Calculated properties

Formula & Symmetry & Case & Method & Remark & Result & experiment \\
\hline
Nb$_{2}$ReRu & Fm$\bar{3}$m, cubic & - & anisotropic Eliashberg theory in r2SCAN & - & superconducting transition temperature from anisotropic Eliashberg theory with the r2SCAN functional 13.3 K & - \\
Ba$_{4}$PdAs$_{2}$ & Cc, monoclinic & - & perturbation theory (r2SCAN) & - & high-frequency dielectric constant ε$_{∞}$ used in the AMSET calculation 11.3 & - \\
IrGa$_{3}$ & P4$_{2}$/mnm, tetragonal & - & r2SCAN & - & magnetic moment 0.00 Bohr magnetons per atom & - \\
RbNbO$_{3}$ (rubidium niobate) & R3m, rhombohedral & - & r2SCAN & - & highest zone-centre vibrational wavenumber excluding the longitudinal-optical (LO) shift 609 1/cm; Raman efficiency of the most intense line between 120 and 400 cm⁻¹ 1781.8 10⁻⁹ per cm and steradian; Raman area ratio A$_{peak}$/A$_{total}$ (strongest peak within 120–400 cm⁻¹ over full spectrum) 29 %; combined scattering efficiency of all Raman peaks from 120 to 400 cm⁻¹ (longitudinal optical phonons omitted) 3873.6 10⁻⁹ per cm and steradian & - \\
ZnMoN2 & P63mc & - & r2SCAN+rVV10 & - & magnetic moment 0.00 Bohr magnetons per atom & - \\
Si & Ia-3 & (211) surface & r2SCAN & - & surface energy γ 1.13 J m-2 & Si (Fd-3m): surface energy = 1.23 J/m² ({111} implied) \\
SrAgAl$_{4}$Si$_{2}$ & R$\bar{3}$m, rhombohedral & - & r2SCAN & - & magnetic moment 0.00 Bohr magnetons per atom & - \\
TiW$_{2}$O$_{8}$ & C2/c, monoclinic & - & r2SCANh & without LO-TO splitting & ω$_{max}$(Γ) 992 1/cm & - \\
Th3As4 & I-43d & (100) surface & r2SCAN & - & surface energy γ 1.21 J m-2 & - \\
CrMn$_{4}$Cu$_{2}$Al$_{5}$Si$_{6}$ & P4mm, tetragonal & - & r2SCAN & - & volume per atom 11.9 Å^3/atom & - \\
Tl2BaSnTe4 & P-421c & temperature: 300 & r2SCAN+rVV10 & - & κ$_{L}$ along the highest-κ direction at room temperature (r2SCAN, BTE) 0.29 W m⁻¹ K⁻¹; average lattice thermal conductivity κ$_{L}$ at room temperature without isotope scattering (Boltzmann transport equation, r2SCAN) 0.27 W m⁻¹ K⁻¹; four-phonon scattering rate of heat-carrying phonons normalized to their total rate at room temperature (Boltzmann equation, r2SCAN functional) 16.0 %; Λ$_{50}$ at room temperature (phonon BTE, r2SCAN) 2.7 nm; a-axis lattice thermal conductivity at room temperature (r2SCAN, phonon BTE) 0.29 W m⁻¹ K⁻¹; component of the lattice thermal conductivity tensor along b at room temperature (DFT-r2SCAN, BTE) 0.29 W m⁻¹ K⁻¹ & - \\
MgMnS$_{2}$ & Pmn2$_{1}$, orthorhombic & (1 0 2) face & r2SCAN+rVV10 & - & surface energy γ 0.73 J m-2 & - \\
LiNbO3 & Pna21 & - & HSE06 & - & total (electronic + ionic) dielectric constant 47.5 & LiNbO3 (R3c): static permittivity = 28 (single crystal, along polar axis) \\
GaAl$_{11}$O$_{17}$ & P6$_{3}$/mmc, hexagonal & - & HSE06 & - & calculated band gap 5.62 eV & - \\
BaV2O6 & C2/m & (001) surface & r2SCAN+rVV10 & - & surface energy γ 0.42 J m-2 & - \\
CrHf$_{2}$Ge$_{2}$TaN$_{8}$ & P222$_{1}$, orthorhombic & - & r2SCAN & - & volume per atom 11.4 Å^3/atom & - \\
Heusler Ru$_{2}$FeSi & - & (3 3 1) face & r2SCAN & - & workfunction 4.55 eV & - \\
Tl2Sr2Pb2Mg3Ge4S16 & I-42d & - & HSE06 & - & calculated minimum direct energy gap 3.34 eV; crystallographic density D$_{x}$ 4.33 g/cm3; formation energy with respect to competing phases 11 meV atom⁻¹ & - \\
MgPtBi & F-43m & - & r2SCAN+rVV10 & - & magnetic moment 0.00 Bohr magnetons per atom & - \\
AlSiAs & P3m1 & temperature: 300 & HSE06 & - & HSE06 lattice thermal conductivity κ$_{lat}$ in the c direction at room temperature from the phonon Boltzmann equation 49.73 W m⁻¹ K⁻¹ & - \\
GaAlSi2As2 (21-30) & #186 & - & r2SCAN+rVV10 & - & surface energy γ 1.18 J m-2 & - \\
Mg$_{3}$Zr$_{9}$C$_{2}$N$_{10}$ & P$\bar{3}$m1, trigonal & - & r2SCAN & - & magnetic moment 0.00 Bohr magnetons per atom & - \\
GeS$_{2}$ (germanium(IV) sulfide) & P4$_{2}$/nmc, tetragonal & - & DD-r2SCANH with spin-orbit coupling & - & calculated band gap 2.71 eV & GeS2 (phase not stated): band gap = 3.4 eV \\
PbGeTe$_{2}$ & R3m, rhombohedral & - & HSE06 & - & calculated band gap 1.07 eV & - \\
VO (vanadium monoxide) & Pmmn, orthorhombic & - & r2SCAN+U & - & magnetic moment 0.00 Bohr magnetons per atom & - \\
LaBi$_{2}$Te$_{4}$I & P3m1, trigonal & - & optB86b-vdW & - & crystallographic density D$_{x}$ 6.61 g/cm3; formation energy with respect to competing phases 101 meV atom⁻¹ & - \\
Zn2SbAs & P212121 & temperature: 600, bands: hse06, carriers: electrons, doping: 19 & AMSET without the carriers' screening of phonons (r2SCAN's bands fitted to HSE06's, with spin-orbit coupling) & - & μ$_{e}$ (AMSET, 600 K) 187 cm²/Vs; electron mobility μ$_{e}$ at 600 K along the second-highest-mobility axis (AMSET) 202 cm²/Vs; fraction of electron scattering due to polar phonons in the pure crystal at 600 K 89 %; polar optical phonon scattering rate of electrons in the pure crystal at 600 K 31.0 per ps; AMSET-calculated mobility at 600 K for an electron concentration of 10¹⁹ cm⁻³ 154 cm²/Vs; electrical conductivity σ calculated with AMSET for 10¹⁹ cm⁻³ electron doping at 600 K 247 S/cm & - \\
Mg$_{5}$RhPb & P4/mmm, tetragonal & - & r2SCAN & - & volume per atom 21.0 Å^3/atom & - \\
HfSnO3 & R3m & (11-20) surface & r2SCAN & - & surface energy γ 0.97 J m-2 & - \\
LiY$_{2}$NCl$_{2}$ & P6$_{3}$/mmc, hexagonal & - & PBEsol & - & volume per atom 17.5 Å^3/atom & - \\
NdTiNbO$_{6}$ & P3, trigonal & - & r2SCAN & - & volume per atom 13.2 Å^3/atom & - \\
HfNb$_{12}$O$_{29}$ & I$\bar{4}$m2, tetragonal & wavelength: 633, thickness: 10 & r2SCAN & - & a* (redness/greenness) 3; CIELAB yellow-blue coordinate b* -10; chroma in the L*a*b* color space 11; flat-surface absorptance averaged over the solar spectrum 66 %; daylight transmittance at a film thickness of 10 nm 89 %; energy width of the hyperbolic regime 1.18 eV & - \\